Relaxed structures from a DFT study of interstitial H near the interface of SiO2 on relaxed Si0.25Ge0.75(001)

They can include metastable forms and reference structures, such as a clean host or a free molecule. Learned potentials proposed many of the starting structures, and made any amorphous part.

A periodic cell (Ge70H5O72Si66, charge +1), relaxed in r2SCAN:
213
Lattice="11.2212 0 0 0 11.2212 0 0.0683 0.5976 30.4881" pbc="T T T"
O 10.618 5.549 0.091
O 11.162 0.296 0.354
Ge 1.688 7.442 0.425
O 5.397 9.299 0.45
O 3.586 11.108 0.433
Ge 6.68 1.171 0.451
Si 4.816 4.817 0.69
Si 6.711 6.372 0.703
Si 0.988 1.475 0.796
Si 10.09 10.362 0.807
Si 9.669 4.485 0.868
Si 5.914 8.366 1.696
Si 2.783 0.367 1.807
Ge 2.922 5.838 1.811
Ge 5.709 2.935 1.901
Ge 0.109 8.619 1.932
Ge 8.339 0.197 1.987
Ge 11.081 3.025 2.103
Ge 8.342 5.742 2.304
Ge 4.228 1.587 3.295
Ge 1.516 4.419 3.275
Ge 4.327 7.245 3.251
Ge 7.088 9.811 3.295
Ge 1.613 9.982 3.275
Ge 9.894 7.243 3.415
Ge 9.72 1.561 3.477
Ge 7.066 4.175 3.571
Si 2.932 3.044 4.693
Si 2.935 8.587 4.721
Ge 0.039 11.267 4.695
Ge 5.629 11.298 4.668
Ge 0.062 5.744 4.781
Ge 5.603 5.745 4.768
Si 8.499 8.6 4.814
H 0.18 2.836 5.032
Si 8.488 2.921 4.996
Ge 1.176 1.884 5.849
Ge 1.482 7.215 6.112
Ge 7.044 7.2 6.128
Si 4.21 9.999 6.101
Ge 7.013 1.49 6.179
Si 4.215 4.377 6.165
Si 9.856 4.396 6.235
Si 9.866 9.962 6.172
Ge 5.61 2.967 7.549
Ge 2.831 5.77 7.556
Ge 8.434 5.796 7.586
Ge 0.032 8.577 7.561
Ge 5.605 8.623 7.558
Ge 8.478 11.349 7.575
Ge 2.854 11.363 7.579
Ge 11.212 3.041 7.703
Ge 4.196 1.608 8.999
Ge 9.827 1.558 9.037
Ge 7.05 4.343 8.989
Ge 4.214 7.199 8.975
Ge 9.826 7.201 9.011
Ge 1.434 9.976 8.998
Ge 7.056 9.967 8.991
Ge 1.469 4.39 9.051
Si 2.857 3.005 10.435
Si 8.458 2.98 10.407
Ge 5.61 5.755 10.391
Ge 11.208 5.757 10.431
Si 2.861 8.584 10.407
Si 8.431 8.594 10.405
Ge 5.637 11.372 10.412
Ge 11.242 11.365 10.45
Ge 1.458 1.618 11.812
Ge 7.061 1.621 11.805
Si 9.813 4.337 11.794
Si 4.213 4.385 11.793
Ge 1.437 7.177 11.778
Ge 7.022 7.192 11.774
Si 4.228 9.973 11.764
Si 9.791 9.965 11.763
Ge 11.166 8.553 13.117
Ge 11.235 3.016 13.235
Ge 5.649 3.071 13.193
Ge 2.817 5.728 13.223
Ge 8.413 5.733 13.16
Ge 5.582 8.578 13.203
Ge 2.9 11.396 13.171
Ge 8.469 11.376 13.199
Ge 1.382 9.969 14.434
Ge 4.332 1.616 14.599
Ge 9.824 7.091 14.572
Ge 4.131 7.197 14.65
Ge 7.075 9.929 14.591
Ge 9.831 1.612 14.651
Ge 1.437 4.351 14.747
Ge 6.995 4.475 14.706
Si 8.498 8.534 15.94
Si 2.656 8.606 15.93
Si 8.425 3.034 16.006
Ge 0.074 11.354 15.969
Ge 5.748 11.373 16.014
Si 2.877 2.881 16.064
Ge 11.229 5.821 16.155
Ge 5.555 5.93 16.161
Ge 3.763 10.377 17.047
Si 2.033 0.867 17.142
Si 10.3 9.515 17.119
Si 7.212 1.556 17.349
Si 0.829 7.843 17.267
Si 4.26 4.306 17.404
Si 7.053 7.399 17.443
Ge 9.899 4.213 17.515
H 10.922 3.166 17.98
O 8.425 0.901 18.275
O 7.738 6.28 18.393
O 3.292 5.091 18.516
O 6.485 8.562 18.464
H 3.968 10.018 18.514
Si 5.549 2.673 18.559
O 9.878 9.933 18.656
O 1.857 0.807 18.798
O 1.029 7.721 18.911
O 4.36 1.62 18.988
Si 8.881 5.523 19.248
Si 9.004 11.087 19.382
Si 2.923 1.596 19.736
O 0.887 5.238 19.665
O 2.265 3.05 19.849
Si 2.374 4.634 19.778
O 9.945 6.638 19.774
O 6.253 3.177 19.925
Si 0.327 6.727 19.984
Si 6.648 9.17 19.964
O 7.695 10.395 20.044
O 9.973 0.622 20.456
O 8.159 4.853 20.54
O 5.204 9.697 20.503
Si 6.714 4.274 21.002
O 5.576 5.423 21.034
O 7.149 8.011 20.998
O 3.184 1.001 21.196
O 2.978 5.12 21.182
O 3.963 7.508 21.262
O 0.673 7.185 21.485
Si 4.223 5.978 21.71
Si 4.414 8.986 21.74
Si 10.555 11.461 21.934
O 10.04 9.946 22.144
O 3.122 9.824 22.203
O 0.943 11.445 22.182
O 6.851 3.504 22.4
Si 2.55 11.338 22.381
Si 6.936 7.981 22.61
O 5.533 8.765 22.921
O 9.897 1.236 23.016
O 6.907 6.461 23.147
Si 0.512 6.921 23.07
O 4.237 5.836 23.32
O 11.026 5.5 23.366
O 8.146 8.667 23.383
Si 9.663 9.15 23.487
O 10.763 8.016 23.731
O 3.089 0.64 23.815
O 1.941 7.002 23.803
Si 6.57 3.05 23.919
O 5.181 2.246 24.057
Si 9.322 1.958 24.338
O 9.829 3.468 24.313
O 7.709 1.993 24.353
Si 3.215 6.301 24.49
Si 10.14 4.997 24.622
Si 7.187 5.921 24.656
O 6.587 4.418 24.809
O 8.789 5.858 24.838
O 9.666 10.106 24.753
Si 4.081 1.38 24.863
O 2.797 4.999 25.335
O 3.932 7.376 25.455
O 9.824 1.244 25.706
O 3.184 2.422 25.703
O 6.534 6.991 25.697
O 4.774 11.577 25.929
O 10.994 5.113 25.984
Si 10.231 10.927 25.982
O 0.624 10.787 26.096
Si 3.226 3.869 26.395
Si 5.202 7.588 26.434
O 5.235 9.154 26.861
O 4.672 4.186 27.045
Si 4.519 10.578 27.191
O 9.587 10.3 27.333
O 2.913 10.426 27.355
Si 1.433 11.024 27.483
O 2.207 3.85 27.626
Si 10.754 5.068 27.57
O 1.34 1.374 27.812
O 5.032 6.707 27.787
O 9.252 5.58 27.925
O 10.962 3.558 28.161
Si 5.259 5.152 28.191
O 0.599 6.1 28.241
O 6.821 4.746 28.32
Si 1.199 2.865 28.384
O 5.045 11.161 28.634
Si 10.304 9.747 28.67
O 0.644 10.217 28.652
O 10.337 8.148 28.858
Si 8.094 5.423 29.036
Si 0.191 7.079 29.466
O 4.544 4.945 29.632
H 7.449 2.314 29.703
O 7.564 6.824 29.715
O 1.592 2.831 29.947
O 9.502 10.383 29.917
O 8.696 4.472 30.23
Si 5.107 11.333 30.262
H 2.738 9.09 30.402

A periodic cell (Ge70H5O72Si66, charge +1), relaxed in r2SCAN:
213
Lattice="11.2212 0 0 0 11.2212 0 0.0683 0.5976 30.4881" pbc="T T T"
O 10.601 5.568 0.094
O 3.633 0.029 0.314
O 11.163 0.318 0.364
Ge 1.694 7.399 0.431
Ge 6.731 1.186 0.475
O 5.334 9.345 0.481
Si 4.81 4.821 0.687
Si 6.69 6.399 0.69
Si 0.982 1.502 0.804
Si 10.101 10.377 0.811
Si 9.649 4.507 0.871
Si 2.847 0.417 1.718
Si 5.887 8.387 1.693
Ge 5.699 2.944 1.902
Ge 2.923 5.812 1.851
Ge 0.087 8.599 1.905
Ge 8.356 0.175 2.025
Ge 11.065 3.052 2.106
Ge 8.316 5.767 2.299
Ge 1.831 9.824 3.057
Ge 4.201 1.611 3.31
Ge 1.466 4.425 3.323
Ge 4.33 7.245 3.268
Ge 7.045 9.824 3.314
Ge 9.868 7.267 3.424
Ge 9.644 1.67 3.49
Ge 7.009 4.222 3.572
H 0.933 10.949 3.89
Ge 5.601 0.099 4.683
Si 2.84 3.022 4.733
Ge 5.574 5.75 4.792
Ge 0.037 5.788 4.778
Si 2.973 8.585 4.757
Si 8.466 8.609 4.81
Ge 11.028 0.371 4.998
Si 8.405 2.989 5.001
Ge 1.47 7.23 6.123
Ge 7.059 7.175 6.149
Ge 6.99 1.506 6.195
Ge 1.48 1.667 6.198
Si 4.177 4.37 6.173
Si 9.86 4.401 6.21
Si 9.8 9.941 6.23
Si 4.242 9.996 6.153
Ge 5.631 8.606 7.545
Ge 8.438 0.149 7.613
Ge 2.854 0.157 7.566
Ge 0.018 3.028 7.612
Ge 5.584 2.973 7.563
Ge 2.824 5.785 7.566
Ge 8.457 5.78 7.589
Ge 0.04 8.596 7.582
Ge 4.207 1.591 9.026
Ge 9.843 1.585 9.013
Ge 7.05 4.343 8.992
Ge 1.447 4.394 9.031
Ge 4.226 7.206 8.982
Ge 9.83 7.203 9.02
Ge 1.452 9.985 9.018
Ge 7.036 9.958 9.022
Si 2.844 3.007 10.411
Si 8.465 2.981 10.394
Ge 5.611 5.762 10.384
Ge 11.212 5.757 10.427
Si 2.858 8.592 10.399
Si 8.434 8.599 10.405
Ge 0.025 11.386 10.432
Ge 5.633 11.39 10.424
Ge 1.464 1.624 11.81
Ge 7.083 1.61 11.804
Si 9.818 4.336 11.79
Si 4.215 4.378 11.777
Ge 1.454 7.171 11.773
Ge 7.03 7.19 11.777
Si 4.233 9.969 11.769
Si 9.805 9.971 11.752
Ge 11.179 8.554 13.099
Ge 11.24 3.017 13.228
Ge 5.656 3.066 13.172
Ge 2.826 5.724 13.213
Ge 8.42 5.732 13.152
Ge 5.587 8.579 13.195
Ge 2.905 11.396 13.161
Ge 8.485 11.375 13.195
Ge 1.388 9.97 14.426
Ge 4.34 1.615 14.586
Ge 9.842 1.61 14.646
Ge 9.834 7.093 14.559
Ge 4.141 7.193 14.642
Ge 7.084 9.927 14.584
Ge 1.448 4.35 14.737
Ge 6.998 4.472 14.692
Si 8.507 8.532 15.932
Si 2.665 8.605 15.917
Si 8.43 3.033 15.991
Ge 0.081 11.355 15.963
Ge 5.757 11.374 16
Si 2.886 2.88 16.052
Ge 11.241 5.823 16.141
Ge 5.565 5.929 16.15
Ge 3.773 10.376 17.034
Si 2.042 0.866 17.13
Si 10.308 9.514 17.11
Si 7.219 1.558 17.338
Si 0.839 7.843 17.255
Si 4.271 4.304 17.39
Si 7.061 7.396 17.436
Ge 9.906 4.214 17.498
H 10.928 3.167 17.965
O 8.434 0.902 18.262
O 7.743 6.279 18.39
Si 5.558 2.673 18.549
O 3.304 5.093 18.503
O 6.492 8.558 18.462
H 3.978 10.019 18.501
O 9.883 9.93 18.648
O 1.866 0.807 18.787
O 1.038 7.721 18.9
O 4.371 1.617 18.978
Si 8.89 5.518 19.236
Si 9.009 11.088 19.369
O 0.898 5.236 19.65
Si 2.933 1.596 19.722
O 2.278 3.052 19.838
Si 2.386 4.635 19.762
O 9.955 6.633 19.765
O 6.251 3.179 19.921
Si 0.336 6.723 19.968
Si 6.654 9.174 19.957
O 7.698 10.402 20.033
O 9.976 0.62 20.448
O 8.17 4.847 20.53
O 5.208 9.7 20.496
Si 6.723 4.276 20.993
O 5.59 5.431 21.03
O 7.159 8.027 21.003
O 3.189 1.004 21.185
O 2.991 5.124 21.166
O 3.972 7.513 21.267
O 0.684 7.177 21.472
Si 4.233 5.98 21.701
Si 4.419 8.995 21.736
Si 10.557 11.462 21.924
O 10.049 9.946 22.142
O 3.125 9.831 22.199
O 0.945 11.454 22.175
O 6.857 3.51 22.395
Si 2.552 11.345 22.37
Si 6.942 8.003 22.613
O 5.536 8.784 22.921
O 9.891 1.232 23.007
O 6.907 6.481 23.148
Si 0.519 6.911 23.053
O 4.239 5.827 23.312
O 11.041 5.487 23.357
O 8.146 8.693 23.396
Si 9.674 9.149 23.484
O 10.755 7.995 23.711
O 3.087 0.654 23.804
O 1.944 7.003 23.794
Si 6.572 3.059 23.913
O 5.177 2.264 24.056
Si 9.32 1.958 24.328
O 9.827 3.468 24.305
O 7.707 1.995 24.351
Si 3.217 6.298 24.478
Si 10.143 4.997 24.608
Si 7.192 5.929 24.649
O 6.592 4.426 24.805
O 8.795 5.864 24.821
O 9.72 10.092 24.761
Si 4.078 1.39 24.854
O 2.794 4.999 25.328
O 3.937 7.373 25.442
O 9.833 1.244 25.693
O 3.18 2.421 25.709
O 6.543 6.99 25.703
O 4.775 11.58 25.911
O 10.985 5.116 25.979
Si 10.26 10.936 25.982
O 0.654 10.815 26.119
Si 3.218 3.873 26.392
Si 5.203 7.589 26.424
O 5.236 9.157 26.845
O 4.661 4.192 27.047
Si 4.544 10.59 27.181
O 9.609 10.32 27.337
O 2.941 10.46 27.402
Si 1.453 11.045 27.513
O 2.196 3.864 27.623
Si 10.734 5.076 27.561
O 5.023 6.717 27.782
O 1.346 1.389 27.859
O 9.234 5.591 27.919
O 10.945 3.568 28.154
Si 5.242 5.162 28.19
O 0.58 6.106 28.236
O 6.803 4.754 28.331
Si 1.187 2.891 28.394
O 5.13 11.169 28.604
Si 10.315 9.768 28.677
O 0.659 10.226 28.672
O 10.338 8.168 28.868
Si 8.078 5.44 29.033
Si 0.179 7.082 29.463
O 4.519 4.963 29.63
H 7.52 2.345 29.748
O 7.549 6.845 29.706
O 9.506 10.409 29.922
O 1.557 2.893 29.965
O 8.681 4.496 30.23
Si 5.161 11.371 30.225
H 2.758 9.048 30.43

A periodic cell (Ge70H5O72Si66, charge +1), relaxed in r2SCAN:
213
Lattice="11.2212 0 0 0 11.2212 0 0.0683 0.5976 30.4881" pbc="T T T"
O 10.547 5.632 0.071
O 11.125 0.327 0.361
Ge 6.617 1.194 0.427
Ge 1.663 7.442 0.445
O 3.55 11.109 0.426
O 5.375 9.316 0.458
Si 4.792 4.826 0.678
Si 6.684 6.384 0.689
Si 0.98 1.481 0.788
Si 9.64 4.537 0.846
Si 10.078 10.372 0.808
Si 5.894 8.371 1.693
Si 2.768 0.374 1.81
Ge 2.907 5.83 1.833
Ge 8.265 0.17 1.93
Ge 5.661 2.945 1.903
Ge 0.092 8.641 1.948
Ge 11.097 3.102 2.037
Ge 8.306 5.754 2.305
Ge 4.187 1.599 3.312
Ge 9.463 1.832 3.27
Ge 1.478 4.433 3.329
Ge 4.327 7.241 3.263
Ge 7.042 9.823 3.317
Ge 1.656 9.952 3.283
Ge 9.866 7.263 3.407
Ge 7.005 4.199 3.572
H 10.48 0.669 3.868
Si 2.855 3.015 4.733
Si 2.964 8.576 4.746
Ge 5.588 11.303 4.683
Ge 5.58 5.746 4.787
Ge 0.04 5.791 4.773
Si 8.487 8.606 4.805
Si 8.403 2.972 5.026
Ge 0.283 11.142 4.952
Ge 1.491 7.211 6.127
Ge 7.074 7.17 6.14
Ge 6.995 1.465 6.196
Ge 1.491 1.643 6.171
Si 4.194 4.359 6.173
Si 9.881 4.389 6.204
Si 9.84 9.927 6.221
Si 4.245 9.963 6.155
Ge 5.646 8.589 7.544
Ge 0.028 2.988 7.589
Ge 5.602 2.954 7.559
Ge 2.836 5.762 7.567
Ge 8.468 5.763 7.579
Ge 0.053 8.564 7.591
Ge 8.472 11.345 7.599
Ge 2.873 11.365 7.565
Ge 4.227 1.576 9.027
Ge 9.853 1.568 9.008
Ge 7.062 4.33 8.987
Ge 1.454 4.357 9.015
Ge 4.236 7.189 8.979
Ge 9.838 7.175 9.024
Ge 7.062 9.941 9.009
Ge 1.464 9.97 9.014
Si 2.855 2.987 10.407
Si 8.478 2.966 10.387
Ge 5.621 5.747 10.381
Ge 11.229 5.728 10.418
Si 2.87 8.577 10.396
Si 8.446 8.58 10.402
Ge 0.036 11.369 10.428
Ge 5.653 11.368 10.416
Si 9.816 9.954 11.749
Ge 1.474 1.606 11.807
Ge 7.096 1.596 11.797
Si 9.828 4.317 11.787
Si 4.224 4.361 11.772
Ge 1.463 7.151 11.764
Ge 7.039 7.174 11.774
Si 4.248 9.954 11.763
Ge 8.431 5.716 13.148
Ge 11.191 8.536 13.093
Ge 0.029 3 13.225
Ge 5.666 3.049 13.166
Ge 2.836 5.708 13.208
Ge 5.597 8.565 13.192
Ge 2.917 11.38 13.156
Ge 8.495 11.36 13.19
Ge 1.399 9.953 14.42
Ge 4.349 1.601 14.581
Ge 9.851 1.595 14.643
Ge 9.844 7.078 14.555
Ge 4.149 7.18 14.636
Ge 7.094 9.914 14.58
Ge 1.457 4.335 14.732
Ge 7.007 4.457 14.688
Si 8.517 8.518 15.927
Si 2.674 8.59 15.914
Si 2.894 2.865 16.046
Si 8.438 3.019 15.989
Ge 0.091 11.338 15.955
Ge 5.765 11.36 15.997
Ge 11.25 5.808 16.138
Ge 5.571 5.915 16.144
Ge 3.781 10.363 17.029
Si 2.05 0.852 17.124
Si 10.318 9.5 17.106
Si 7.224 1.547 17.335
Si 0.848 7.829 17.252
Si 4.273 4.294 17.387
Si 7.067 7.385 17.428
Ge 9.914 4.202 17.496
H 10.934 3.156 17.968
O 8.437 0.889 18.259
O 7.747 6.267 18.384
Si 5.561 2.665 18.545
O 3.302 5.08 18.498
O 6.498 8.548 18.452
H 3.984 10.006 18.497
O 9.894 9.921 18.643
O 1.871 0.797 18.781
O 1.044 7.71 18.898
O 4.373 1.611 18.974
Si 8.895 5.51 19.232
Si 9.017 11.076 19.364
Si 2.935 1.588 19.718
O 0.9 5.231 19.661
O 2.275 3.042 19.836
Si 2.387 4.625 19.762
O 9.957 6.627 19.76
O 6.252 3.174 19.918
Si 6.661 9.161 19.949
Si 0.337 6.72 19.97
O 7.71 10.384 20.03
O 9.985 0.616 20.438
O 8.172 4.839 20.526
O 5.216 9.69 20.489
Si 6.724 4.272 20.988
O 5.593 5.428 21.025
O 7.159 8.006 20.992
O 3.195 0.997 21.181
O 2.996 5.111 21.165
O 3.969 7.506 21.253
O 0.675 7.189 21.472
Si 4.234 5.975 21.696
Si 4.423 8.985 21.726
Si 10.563 11.467 21.917
O 10.039 9.958 22.143
O 3.132 9.824 22.194
O 0.951 11.443 22.169
O 6.854 3.509 22.391
Si 2.559 11.338 22.366
Si 6.943 7.982 22.602
O 5.539 8.766 22.91
O 9.91 1.251 22.994
O 6.911 6.464 23.146
Si 0.518 6.936 23.057
O 4.24 5.833 23.308
O 11.034 5.516 23.366
O 8.15 8.67 23.378
Si 9.664 9.159 23.484
O 10.771 8.032 23.723
O 3.093 0.645 23.801
O 1.949 7.018 23.787
Si 6.577 3.055 23.909
O 5.188 2.251 24.055
O 7.718 1.996 24.337
Si 9.331 1.973 24.313
O 9.83 3.485 24.295
Si 3.218 6.31 24.473
Si 10.145 5.011 24.616
Si 7.193 5.926 24.653
O 6.598 4.42 24.805
O 8.794 5.872 24.84
O 9.659 10.111 24.756
Si 4.079 1.389 24.851
O 2.789 5.014 25.325
O 3.937 7.383 25.439
O 9.843 1.265 25.681
O 3.179 2.435 25.684
O 6.537 6.99 25.7
O 4.763 11.587 25.925
O 10.993 5.115 25.985
Si 10.229 10.948 25.969
O 0.62 10.787 26.09
Si 3.219 3.881 26.379
Si 5.201 7.593 26.424
O 5.234 9.161 26.85
O 4.665 4.197 27.03
Si 4.509 10.58 27.179
O 2.904 10.421 27.345
O 9.579 10.357 27.335
Si 1.431 11.036 27.471
O 2.205 3.862 27.617
Si 10.747 5.073 27.569
O 1.349 1.388 27.787
O 5.019 6.719 27.781
O 9.244 5.587 27.919
O 10.96 3.564 28.164
Si 5.244 5.162 28.179
O 6.808 4.758 28.308
O 0.592 6.099 28.251
Si 1.2 2.873 28.372
O 5.024 11.16 28.628
Si 10.302 9.78 28.655
O 0.639 10.257 28.658
O 10.347 8.177 28.794
Si 8.079 5.436 29.022
Si 0.174 7.111 29.445
O 4.528 4.95 29.62
H 7.397 2.341 29.686
O 7.547 6.835 29.706
O 1.594 2.823 29.938
O 9.498 10.376 29.924
O 8.679 4.487 30.22
Si 5.072 11.337 30.253
H 2.746 9.069 30.439

A periodic cell (Ge70H5O72Si66, charge +1), relaxed in r2SCAN:
213
Lattice="11.2212 0 0 0 11.2212 0 0.0683 0.5976 30.4881" pbc="T T T"
O 10.617 5.57 0.107
O 11.145 0.328 0.355
Ge 1.68 7.477 0.427
O 3.591 11.14 0.437
Ge 6.7 1.182 0.463
O 5.387 9.319 0.453
Si 4.81 4.838 0.683
Si 6.696 6.398 0.702
Si 0.978 1.502 0.794
Si 10.086 10.385 0.815
Si 9.653 4.51 0.871
Si 5.9 8.389 1.701
Si 2.77 0.398 1.8
Ge 2.929 5.883 1.804
Ge 5.716 2.958 1.883
Ge 0.108 8.656 1.94
Ge 8.348 0.201 2.02
Ge 11.062 3.045 2.099
Ge 8.327 5.766 2.303
Ge 1.459 4.498 3.244
Ge 4.235 1.602 3.276
Ge 4.311 7.287 3.268
Ge 7.054 9.834 3.317
Ge 1.6 10.026 3.297
Ge 9.872 7.282 3.411
Ge 9.706 1.617 3.508
Ge 7.034 4.206 3.569
Si 3.042 3.237 4.544
Ge 5.6 0.095 4.699
Si 2.918 8.624 4.74
Ge 11.193 11.288 4.7
Ge 0.041 5.798 4.775
Ge 5.598 5.775 4.766
Si 8.467 8.602 4.815
Si 8.435 2.947 4.989
H 2.032 2.345 5.368
Ge 1.475 7.234 6.125
Ge 7.002 1.494 6.197
Si 4.23 4.423 6.198
Si 9.861 4.385 6.193
Ge 7.069 7.174 6.152
Si 9.823 9.949 6.188
Si 4.235 9.967 6.15
Ge 1.166 1.318 6.404
Ge 5.63 8.591 7.548
Ge 5.595 2.958 7.563
Ge 2.812 5.785 7.571
Ge 8.461 5.762 7.584
Ge 0.021 8.584 7.572
Ge 2.88 11.315 7.624
Ge 8.449 11.339 7.594
Ge 11.182 3.011 7.653
Ge 4.206 1.593 9.037
Ge 9.796 1.555 9.05
Ge 7.048 4.335 8.999
Ge 1.45 4.364 9.028
Ge 4.22 7.195 8.992
Ge 9.826 7.19 9.021
Ge 7.042 9.947 9.015
Ge 1.431 9.936 9.051
Si 2.838 2.993 10.426
Si 8.44 2.968 10.421
Ge 11.208 5.736 10.421
Ge 5.606 5.751 10.39
Si 2.851 8.562 10.427
Si 8.427 8.584 10.407
Ge 5.632 11.373 10.423
Ge 11.236 11.369 10.448
Ge 1.455 1.609 11.822
Ge 7.063 1.594 11.823
Si 9.811 4.323 11.797
Si 4.21 4.367 11.787
Ge 1.441 7.141 11.788
Ge 7.023 7.179 11.784
Si 4.228 9.959 11.775
Si 9.793 9.952 11.764
Ge 11.17 8.535 13.109
Ge 11.231 3.005 13.238
Ge 5.642 3.052 13.187
Ge 2.818 5.705 13.228
Ge 8.414 5.721 13.159
Ge 5.58 8.569 13.203
Ge 2.899 11.383 13.171
Ge 8.473 11.361 13.206
Ge 1.38 9.956 14.432
Ge 4.328 1.603 14.601
Ge 9.824 7.08 14.571
Ge 4.132 7.183 14.649
Ge 7.074 9.916 14.597
Ge 9.831 1.598 14.654
Ge 1.438 4.335 14.75
Ge 6.99 4.461 14.7
Si 8.499 8.522 15.943
Si 2.656 8.593 15.925
Si 8.421 3.022 16.001
Ge 0.073 11.343 15.968
Ge 5.747 11.363 16.015
Si 2.874 2.867 16.066
Ge 11.231 5.811 16.152
Ge 5.555 5.919 16.157
Ge 3.761 10.364 17.045
Si 2.031 0.854 17.142
Si 10.3 9.506 17.12
Si 7.209 1.55 17.349
Si 0.829 7.833 17.263
Si 4.259 4.297 17.4
Si 7.05 7.388 17.441
Ge 9.896 4.204 17.509
H 10.917 3.157 17.978
O 8.425 0.897 18.273
O 7.731 6.27 18.395
O 3.29 5.087 18.51
O 6.482 8.553 18.463
H 3.963 10.003 18.512
Si 5.546 2.667 18.559
O 9.882 9.931 18.658
O 1.855 0.798 18.799
O 1.028 7.714 18.908
O 4.359 1.611 18.985
Si 8.879 5.513 19.243
Si 9.004 11.085 19.38
Si 2.921 1.591 19.732
O 0.885 5.232 19.664
O 2.265 3.047 19.844
Si 2.374 4.63 19.772
O 9.942 6.629 19.769
O 6.237 3.174 19.932
Si 0.323 6.72 19.978
Si 6.645 9.168 19.96
O 7.694 10.391 20.039
O 9.966 0.623 20.458
O 8.157 4.842 20.536
O 5.201 9.698 20.498
Si 6.709 4.275 21
O 5.577 5.431 21.032
O 7.145 8.014 21
O 3.181 1.005 21.196
O 2.98 5.118 21.175
O 3.957 7.513 21.259
O 0.666 7.183 21.48
Si 4.221 5.982 21.703
Si 4.408 8.991 21.735
Si 10.549 11.471 21.937
O 3.116 9.829 22.201
O 10.033 9.958 22.154
O 0.938 11.452 22.183
O 6.842 3.514 22.404
Si 2.545 11.342 22.38
Si 6.93 7.989 22.611
O 5.525 8.772 22.919
O 9.896 1.249 23.019
Si 0.504 6.923 23.064
O 6.899 6.47 23.151
O 4.231 5.843 23.315
O 11.017 5.502 23.365
O 8.137 8.678 23.387
Si 9.655 9.154 23.492
O 10.752 8.016 23.725
O 3.083 0.645 23.815
O 1.932 7.007 23.798
Si 6.562 3.061 23.922
O 5.174 2.256 24.064
Si 9.317 1.967 24.342
O 9.829 3.476 24.336
O 7.704 2.005 24.355
Si 3.209 6.311 24.483
Si 10.133 5.01 24.626
Si 7.178 5.932 24.659
O 6.577 4.429 24.814
O 8.779 5.867 24.841
O 9.666 10.099 24.767
Si 4.071 1.389 24.864
O 2.796 5.011 25.333
O 3.924 7.392 25.445
O 9.814 1.246 25.708
O 3.171 2.431 25.703
O 6.525 7.002 25.702
O 4.761 11.588 25.934
O 10.988 5.146 25.987
Si 10.223 10.932 25.989
O 0.616 10.798 26.112
Si 3.217 3.879 26.392
Si 5.189 7.601 26.431
O 5.219 9.166 26.868
O 4.662 4.189 27.049
Si 4.51 10.594 27.2
O 9.575 10.315 27.344
O 2.904 10.451 27.38
Si 1.421 11.044 27.499
O 2.193 3.868 27.621
Si 10.742 5.098 27.571
O 1.321 1.394 27.826
O 5.012 6.718 27.782
O 9.24 5.611 27.927
O 10.947 3.586 28.159
Si 5.244 5.165 28.188
O 6.809 4.768 28.324
O 0.587 6.126 28.25
Si 1.182 2.891 28.383
O 5.048 11.182 28.638
Si 10.289 9.77 28.684
O 0.63 10.239 28.669
O 10.321 8.171 28.88
Si 8.081 5.45 29.035
Si 0.179 7.102 29.478
O 4.527 4.962 29.63
H 7.482 2.318 29.719
O 7.55 6.851 29.715
O 1.571 2.869 29.949
O 9.486 10.411 29.93
O 8.685 4.501 30.228
Si 5.111 11.355 30.265
H 2.735 9.117 30.399
